Task: estimate the MS2 result for CoGe2Pt4Ru2Si2 [No. 156] (remark: doubtful: it includes the strain energy of another functional's geometry).
Answer: ΔH_mix relative to Ru2Co5Ge2Si2 (P3m1) and Ru2Pt5Ge2Si2 (P3m1) 29.72 meV atom⁻¹

Task: estimate the MACE-MPA-0 (machine-learned potential) result for Co2Ge2Pt3Ru2Si2 [No. 156] (remark: doubtful: the cell and its end members may not have kept one structure).
Answer: ΔH_mix relative to Ru2Co5Ge2Si2 (P3m1) and Ru2Pt5Ge2Si2 (P3m1) 41.07 meV atom⁻¹